According to G₀W₀@r2SCAN, O$_4$Sn$_2$Ti (#135) has a computed excess of the least direct gap over the band gap by G0W0, before the exciton of 0.04 eV. According to RPBE, a (211) slab of CoNiTa$_4$ (#97) (slab: large) has an adsorption energy of O by RPBE of -2.41 eV. According to DFT-r2SCAN, Cu$_2$RuY$_3$ (#123) has a density of 6.71 g/cm³, an energy above competing phases of 5 meV/atom, a cohesive energy of 4.70 eV/atom and a states at Fermi level of 0.57 per eV per atom. According to r2SCAN+rVV10, InSTb$_3$ (#62) (remark: 4f moments left out) has a largest atomic moment of 0.08 μB, a magnetisation of 0.00 T, a size of the spin polarisation at Fermi level of 0.00 % and a lead of parallel spins over the best other order of -16 meV per magnetic atom. According to HSE06+D3, ZnSnC8O8N12H20Cl4 (P-1) has a volume of 10.8 Å³ per atom. According to DFT-r2SCAN, pyrite-type OsSe$_2$ has a density of 10.84 g/cm³, an energy above competing phases of -108 meV/atom, a cohesive energy of 4.66 eV/atom and a states at Fermi level of 0.02 per eV per atom. Experimentally, OsSe2 (Pa-3) has a cohesive energy of 4.42 eV per atom (heats of formation). According to DFT-r2SCAN, MnIr7 (Fm-3m) has a density of 20.61 g/cm³ and a cohesive energy of 6.76 eV/atom. At the DFT-r2SCAN level, Mn6Fe7 (R-3m) shows a density of 7.17 g/cm³, an energy above competing phases of 35 meV/atom, a cohesive energy of 3.97 eV/atom and a states at Fermi level of 0.52 per eV per atom. According to DFT-r2SCAN, a (100) slab of GaNi$_4$Pt$_4$ (#139) has a surface energy of 1.99 J/m². According to DFT-r2SCAN, Fe$_8$Mn (#69) has a volume of 11.9 Å³ per atom. According to r2SCAN+rVV10, a (0001) slab of AgBa (#194) has a surface energy of 0.29 J/m². At the r2SCAN+rVV10 level, Er5GaS4 (I4/m) shows a density of 8.21 g/cm³, an energy above competing phases of 0 meV/atom and a states at Fermi level of 0.27 per eV per atom. According to DFT-r2SCAN, AgGe$_2$O$_{48}$Si$_{21}$ (#1) has a shear modulus of 35 GPa and a Young's modulus of 81 GPa. At the DFT-r2SCAN level, HoNiSi (#62) (remark: 4f moments left out) shows a net magnetic moment of 0.00 μB per atom. According to an optimally tuned hybrid (PBE-based, with a spin-orbit correction), Ag$_3$O$_4$P (#218) has a computed excess of the least direct gap over the band gap, by the optimally tuned hybrid of 0.13 eV. At the r2SCAN+rVV10 level, O$_5$Sb$_5$Sc$_9$ (#85) shows a formation energy of -2.32 eV per atom. According to r2SCAN, against HSE06's band edges, Na on Ca's site in SrCa2WN4 (Pbca) has a defect's donor level, below the conduction-band bottom of 3.10 eV, a defect's deepest level, from the nearer band edge of 0.64 eV and a dopant acceptor level above the valence-band top of 0.64 eV. At the the study of doping limits (r2SCAN+rVV10, against HSE06's band edges) level, Sb$_4$Se$_7$Sn (#164) shows a n-type doping limit below the conduction-band bottom of 0.23 eV and a p-type doping limit above the valence-band top of -0.05 eV. According to LDA against the same mixture relaxed again, Zr3V3C (Fd-3m) (compare: mixture) has an energy in LDA above the mixture of its competing phases of 82 meV per atom. At the DD-r2SCANH with spin-orbit coupling level, In3AsO7 (P21/m) shows a computed band gap of 3.60 eV. At the DFT-HSE06 level, Ge$_6$Ru$_7$Zr$_4$ (#229) shows a computed least direct gap of 0.64 eV. At the r2SCAN+rVV10 level, NH4PbCl3 (Pnma) shows a density of 3.72 g/cm³, an energy above competing phases of 22 meV/atom and a cohesive energy of 3.29 eV/atom. At the DFT-HSE06 level, Ca$_{12}$O$_{32}$RuV$_7$ (#1) shows a computed band gap of 2.33 eV. At the r2SCAN+U level, B$_2$HfNi$_5$O$_{10}$ (#62) shows a net magnetic moment of 0.00 μB per atom.